Computed values

Task: estimate the PBEsol on r²SCAN geometries result for vacancy-assisted yttrium migration in TiAl₃ (titanium trialuminide) [I4/mmm] (on the Al sublattice, in a pair with one Al vacancy) (remark: not checked against measurements).
Answer: solute-vacancy binding energy (positive if they attract) 0.59 eV

Task: estimate the r²SCAN result for an oxygen interstitial in MgO (magnesium oxide) [Fm3̄m] (total magnetization (μB): 0 for q = 0, 1 for q = -1) (remark: one charge is never the lowest (negative U); such energies were too low in their lab check).
Answer: vertical photoionization energy (electron release from charge -1) 4.15 eV and vertical emission energy if radiative (hole capture at charge -1) 1.54 eV

Q: What does r²SCAN ΔSCF give for a Zn atom (neighbours O at 1.89, 1.92, 1.98 and 2.01 Å; nearest metal Ga at 2.86 Å) in amorphous gallium-zinc oxide (5:1 Ga:Zn) (quenched, defect-free, sample ID 5) (remark: not checked against measurements; a learned potential made the glass)?
A: The core-level Zn 2p binding-energy shift (relative to its element's mean in the defect-free film) is 0.04 eV.

Task: estimate the r²SCAN result for a defect pair of a silicon substitutional on lanthanum and hydrogen at an interstitial site in A-lanthanum oxide (in the q = -2 charge state).
Answer: Bader charge of O (one atom 2.9 Å from the defect's centre) -1.44 e, Bader charge of O (one atom 3.2 Å from the defect's centre) -1.36 e, Bader charge of O (one atom 3.3 Å from the defect's centre) -1.55 e, Bader charge of O (one atom 3.5 Å from the defect's centre) -1.41 e, Bader charge of O (one atom 3.7 Å from the defect's centre) -1.36 e and Bader charge of O (one atom 3.8 Å from the defect's centre) -1.36 e

Q: What does r²SCAN+rVV10 give for a parallel bilayer of WSi2N4 with its upper layer shifted 1/6 of the cell's long diagonal from AbBcBbA AbBcBbA stacking (at -2% biaxial strain, sites lettered from the bottom, anions in capitals, AbBcBbA BcCaCcB is at 1/3) (remark: not checked against measurements)?
A: The energy relative to AbBcBbA BcCaCcB stacking is 33.50 meV per unit cell, the interlayer spacing between the facing atomic planes is 3.236 Å and the electrostatic potential step (vacuum above minus below) is 21.5 mV.

Task: estimate the rev-vdW-DF2 result for the decomposition of surface-bound CH₃CH₂CH₂CH₂ to surface-bound CH₃CH₂CH₂CH and hydrogen adatom on Rh(100).
Answer: C-H distance in the transition state (breaking bond) 1.61 Å, magnitude of the transition state's imaginary frequency (rigid slab) 762 cm-1, net Bader charge on the adsorbate in the transition state -0.13 e and zero-point correction to the forward barrier -0.10 eV

Q: What does HSE06-D3(BJ)//r²SCAN+rVV10 give for the reaction GaCH3(g) + H* → GaH(CH3)* (insertion in a surface bond) at a surface Ge atom on H-covered Ge(110) (surface cell area 1.36 nm²) (remark: not checked against measurements)?
A: The activation barrier (from the adsorbed state) is 0.59 eV, the transition-state energy (relative to the separated reactants) is 0.07 eV, the reverse barrier is 1.64 eV and the overall barrier (largest rise from any state to a later one) is 0.59 eV.

Task: estimate the RPBE//r²SCAN+rVV10 result for the etch step (*Si)2GeH2 → the surface without it + GeH2(g) (GeH2 leaving; once the site has reacted with 1 H2) on (2×1)-reconstructed Si₀.₅Ge₀.₅(100) surface with each dimer atom terminated by one hydrogen atom (at the Ge that starts bonded to H at 1.53, H at 1.54, Si at 2.39 and Si at 2.40 Å, whose 2.40 Å bond breaks, whose 2.39 Å bond breaks, 1.22 nm² cell) (remark: r2SCAN+rVV10 missed its lab check on barriers; no saddle was found; one random arrangement of the alloy).
Answer: activation barrier 3.25 eV

Task: estimate the LAK on r²SCAN geometries result for a Zn atom (bonded to 4 O; 3.63 Å from the defect) at an O vacancy holding one H (charge -1; as H on metal; the missing O was bonded to 2 In and 2 Zn; nearest metals Zn at 2.1 Å, In at 2.2 Å, In at 2.3 Å, Zn at 2.8 Å and Zn at 3.0 Å) in amorphous indium-zinc oxide (1:3 In:Zn) (remark: such values missed their lab check; a learned potential made the glass; it may ionize in a larger cell; metals trap two of the electrons, and in HSE06 such forms are almost never as stable as charge +1).
Answer: quadrupole coupling C_Q of ⁶⁷Zn 22.8 MHz

Q: What does PBE0-D3(BJ) on r²SCAN+rVV10 geometries give for the reaction B-N + CH3OH → B-OCH3 + H-N of one molecule with one B-N bond in amorphous SiBCN containing 8 atomic percent hydrogen (modeled as Si₂₈B₂₄N₅₄C₈H₁₀) (selected typical bond: 1.43 Å, target B coordination: 2 N and 1 C, leaving N coordination: 2 B and 1 Si, angles to the bond at that N: 107°, 120°) (remark: barely checked against measurements; the glass is a bond-switching model; other bonds change too; this glass's gap and easiest reactions may be those of defects; probably about 0.2 eV too low, to judge by coupled cluster on molecules; the highest of 2 saddles; the H passes by way of another atom; the attacked bond doesn't fully break)?
A: The transition-state energy (relative to the free gas and the empty glass) is 0.79 eV and the activation barrier (from the molecule's lowest state beside the bond) is 1.70 eV.

Q: What does r²SCAN+rVV10 give for the band of the bend of CH bonded to two C and W (the lower in wavenumber of 2 such; 2 modes per cell) at the reacting site after the step RuCp2 → Ru(C5H5)* + C5H5* on clean W(110) surface (1.1 nm² supercell) (remark: not checked against measurements; the product may have lower forms)?
A: The infrared intensity (per cell, field normal to the surface) is 0.1 km/mol.

Task: estimate the RPBE//r²SCAN+rVV10 result for the reaction Si(HCOO)2* + HCOOH(g) → Si(HCOO)3* + H* (on O) at a top Si atom (originally bonded to 4 O) on amorphous SiO2 with 1.4 free OH per nm² (1.45 nm² cell) (remark: not checked against measurements; a state is an ion pair, not a neutral adsorbed molecule; a state may be metastable; another Si also takes a fifth neighbour, which the equation doesn't show; one patch of a glass that a learned potential made; the site is in a strained three-membered ring; the surface is metastable, as it has a lower form).
Answer: reaction energy of the ligand's uptake 0.36 eV

Task: estimate the r²SCAN result for an In atom (with a share of the trapped electrons; neighbours O at 2.16, 2.18, 2.22, 2.33 and 2.50 Å; nearest metal In at 2.90 Å; 1.94 Å from the defect) at an O vacancy (charge 0; the missing O was bonded to 3 In; nearest metals In at 1.9 Å, In at 1.9 Å, In at 2.5 Å, In at 3.0 Å and Ga at 3.4 Å) in amorphous In-Ga-Zn-O (In:Ga:Zn = 3:2:1) (remark: a learned potential made the glass).
Answer: gain of s electrons in the atom's sphere (relative to the same atom without the defect) 0.09

Q: What does r²SCAN+rVV10 give for the band of the In-O stretch of OH bonded to Hf and In (mixed with the symmetric In-O stretch of OH bonded to three In; one mode per cell) at the reacting site after the step O-H* + HfCl4 → O-HfCl3* + HCl on hydroxylated bixbyite In2O3(111), with 3.4 bridging OH per nm² (1.8 nm² cell) (remark: not checked against measurements; the product may have lower forms; less sure, as it couples to atoms that were held)?
A: The infrared intensity (per cell, field normal to the surface) is 2.9 km/mol.

Q: What does r²SCAN+rVV10 give for Hf₀.₅Zr₀.₅O₂ (polar orthorhombic, No. 29) doped with Zn and W on 6.25% and 6.25% of the cation sites respectively (at zero stress, single quasirandom Hf₁₄Zr₁₄Zn₂W₂O₆₄ supercell without domain walls, tensor axes: 1 long axis, 3 along P (P = 0 in fluorite)) (remark: not checked against measurements)?
A: The elastic constant C44 is 84 GPa, the elastic constant C55 is 83 GPa and the elastic constant C66 is 111 GPa.

Q: What does HSE06 ΔSCF give for an O atom (bonded to 2 Si at 1.60 to 1.63 Å with an angle of 137°; 2.6 Å from the defect's centre; 1.5 Å into the amorphous SiO2 from the interface) at interstitial H (charge +1; 0.3 Å into the Si from the interface) in a stack of SiO₂/Si(001) stack (structure 2) (remark: atoms' shifts narrowly missed their lab check; one small model of the interface)?
A: The core-level O 1s binding-energy shift (relative to the same atom without the defect) is 0.95 eV.

Q: What does rev-vdW-DF2 give for an ordered monolayer of the phosphonic acid C2H7O3P (R-PO(OH)2 → RPO3H* + H*, R = ethyl, H* on a surface anion) on clean rutile SnO₂ (110) surface (grafting density 2.33 molecules/nm², 1 per simulation cell) (remark: this kind of calculation missed its lab check; sensitive to the slab's thickness; such changes were mostly too negative; protons moved, so the layer isn't quite the equation's product)?
A: The change in work function on coating (the step in the vacuum level, with no band bending) is -1.39 eV.

Q: What does HSE06+rVV10 on r²SCAN+rVV10 geometries give for free-standing h-BN monolayer with one B vacancy and one Mn adatom, at 4% biaxial tensile strain (remark: the same calculation in r2SCAN+rVV10 missed its lab check)?
A: The binding energy (at its deepest site, against the free atom, positive if bound) is 8.00 eV, the energy relative to the free atom (at the transition state for passing through) is -7.88 eV, the energy relative to an adatom on the pristine sheet (at its deepest site) is -7.83 eV and the energy relative to an adatom on the pristine sheet (at the transition state for passing through) is -7.71 eV.

Task: estimate the r²SCAN+rVV10 result for an F atom (bonded to B; F-B 1.38 Å; one of 2 alike) of intact adsorbed BF3 on clean (110) surface of GaAs (surface coverage 0.74 nm⁻²).
Answer: height above the adsorbate-free surface's top heavy atom 1.0 Å

Task: estimate the r²SCAN result for a single interstitial B atom in a-Ti₄₇N₃₃O₂₀ (initially placed in the largest voids and relaxed, averaged over sites) (remark: this method missed its lab check; a learned potential made the glass; some hops don't start from their lowest state; single hops understate the barrier to diffusion).
Answer: barrier of the easiest single hop 1.15 eV and solution energy at the easiest hop's saddle (against bulk B) 1.96 eV

Task: estimate the rev-vdW-DF2 result for a bilayer of H-MoSeTe (Se-Mo-Te from the bottom) on H-MoSeTe (Te-Mo-Se from the bottom) sliding from AbA BcB to AbA CaC stacking (sites lettered from the bottom, anions in capitals) (remark: the same calculation in r2SCAN+rVV10 missed its lab check; sensitive to the choice of valence shells).
Answer: width of a shear domain wall (Frenkel-Kontorova model) 3.42 nm

Q: What does r²SCAN+rVV10 give for Ru at the coincidence interface of Rh(111) with two sheets of graphene (1 solute per 0.81 nm², 13:16 surface-cell coincidence, twist 13.9°, graphene strain -1.6% and -1.6%) (remark: not checked against measurements; an idealized interface, with no sites tried inside the graphene)?
A: The segregation energy from a substitutional site in bulk Rh (negative if bound) (most stable site) is -0.12 eV.

Q: What does transition-state theory on ωB97M-V//r²SCAN+rVV10 give for the reaction H2(g) + CH3* → H* + CH4(g) (exchange with a surface group; the molecule's H atom bonds to the surface group's C atom, and the rest of the molecule stays on the surface) at a surface Al atom on AlAs (110) surface, otherwise clean (neighbouring As site occupied by H, cell area 1.36 nm²) (remark: not checked against measurements)?
A: The log10 of the rate of crossing the barrier in s⁻¹ (from the gas at 1 Torr, per free site, 400 °C) is -6.3, the log10 of the rate of crossing the barrier in s⁻¹ (from the gas at 1 Torr, per free site, 550 °C) is -4.5 and the log10 of the rate of crossing the barrier in s⁻¹ (from the gas at 1 Torr, per free site, 700 °C) is -3.3.

Task: estimate the HSE result for Be on Ga's site next to Li on Ga's site in beta-Ga2O3 [C2/m] (in its lowest form at each charge) (remark: the supercell may bias an open shell's anisotropy; not checked against measurements).
Answer: change in formation energy at a hydrostatic volume change of -1.5% (charge 0) -24 meV, change in formation energy at a hydrostatic volume change of +1.5% (charge 0) 11 meV, change in formation energy at -2% biaxial strain in the (001) plane (charge 0) 298 meV, change in formation energy at +2% biaxial strain in the (001) plane (charge 0) -381 meV, change in formation energy at -1% strain under uniaxial stress along [100] (charge 0) 142 meV and change in formation energy at +1% strain under uniaxial stress along [100] (charge 0) -142 meV

Q: What does rev-vdW-DF2 give for the reaction AlH3(N(CH3)3)* → AlH3* + N(CH3)3* on Al/Rh-terminated RhAl(110) precovered with 15.8 Al per nm² (1.01 nm² cell) (remark: the barrier may be too high, as the path starts above the reactants' lowest state; the surface itself rearranges)?
A: The Al-N distance in the transition state (breaking bond) is 3.40 Å, the magnitude of the transition state's imaginary frequency (rigid slab) is 33 cm-1 and the zero-point correction to the forward barrier is -0.06 eV.

Q: What does rev-vdW-DF2 give for IrF₂ adsorbed on Si-terminated IrSi(011) (b < a < c) precovered with 10.2 F nm⁻² (1.57 nm² surface supercell) (remark: the surface itself rearranges; the layer rearranges into a lower form than its reference; an adsorbed state may be short-lived; the layer has a lower arrangement that the search missed; the search may have missed a lower arrangement of the layer; may include a further rebuilding of the surface)?
A: The net Bader charge on the adsorbate is -1.22 e, the work function change on adsorption is 0.29 eV and the highest harmonic wavenumber of the adsorbate is 574 cm-1.

Task: estimate the r²SCAN+rVV10 result for an antipolar o-HfO₂ (001) film (Pbca, freestanding, 6 cation layers thick) (Miller indices referred to a 10.0 × 5.2 × 5.0 Å cell, under +1.5% biaxial strain, clean surfaces) (remark: not checked against measurements; it may have no barrier to the lower form; only metastable).
Answer: surface stress along the cell's 5.29 Å edge (positive if tensile) -0.46 N/m, surface stress perpendicular to the cell's 5.29 Å edge (positive if tensile) 0.11 N/m and magnitude of the shear surface stress along the cell's 5.29 Å edge 0.00 N/m

Task: estimate the rev-vdW-DF2 result for an ordered monolayer of the carboxylic acid C13H23F3O2 (R-COOH → RCOO* + ½ H2, R = 12,12,12-trifluorododecyl) on bare NiAl(110) (3.46 molecules per nm², 2 per cell) (remark: not checked against measurements).
Answer: reaction energy per molecule (from the uncoated surface and the gas, negative if favourable) -2.46 eV, reaction energy per area (from the uncoated surface and the gas, negative if favourable) -8.5 eV/nm² and work function of the uncoated surface 4.89 eV

Task: estimate the HSE06 on r²SCAN geometries result for bulk InSb (F-43m) in which 6.25% of the indium sites are occupied by carbon (impurity density 9.0×10²⁰ cm⁻³) (without spin-orbit coupling, r2SCAN+rVV10 cell size and shape kept as before doping, periodically spaced neutral dopants) (remark: not checked against measurements; its carriers are neither clearly free nor bound).
Answer: shift of the valence band edge on doping (aligned at the host's cores) -0.052 eV, spectral weight kept by the valence band edge 89 % and share of the valence band edge on C 1.1 %

Q: What does harmonic transition-state theory on r²SCAN+rVV10//rev-vdW-DF2 give for CHC(C)N* dissociation to CHCC* + N* on the CoSi₂(110) surface exposing both Co and Si (remark: the same calculation in rev-vdW-DF2 missed its lab check on barriers)?
A: The log10 of the forward rate constant in s⁻¹ (200 °C) is -0.6, the log10 of the forward rate constant in s⁻¹ (300 °C) is 1.9, the log10 of the forward rate constant in s⁻¹ (400 °C) is 3.7 and the log10 of the backward rate constant in s⁻¹ (300 °C, per site at unit coverages) is 7.0.

Q: What does HSE06 on r²SCAN geometries give for a Zn atom (bonded to 4 O; 3.51 Å from the defect) at an O vacancy with one H 2.5 Å away (charge -1; as H on metal; the missing O was bonded to 2 In, 1 Ga and 1 Zn; the metals nearest to the vacant site are In at 1.8 Å, In at 1.9 Å, In at 2.7 Å, In at 3.3 Å and Ga at 3.6 Å) in amorphous In-Ga-Zn-O (In:Ga:Zn = 5:1:3) (remark: such values missed their lab check; a learned potential made the glass; it may ionize in a larger cell; metals trap two of the electrons, and in HSE06 such forms are almost never as stable as charge +1)?
A: The quadrupole coupling C_Q of ⁶⁷Zn is 11.8 MHz.

Task: estimate the ωB97X-D3(BJ) result for gaseous TaCl2(OH)⁻ (doublet, rearranged, anion of: dichloro(hydroxo)tantalum).
Answer: Hirshfeld charge on the Ta atom -0.04 e, Hirshfeld charge on each Cl atom -0.34 e, Hirshfeld spin population on the Ta atom 0.89 and Hirshfeld spin population on each Cl atom 0.06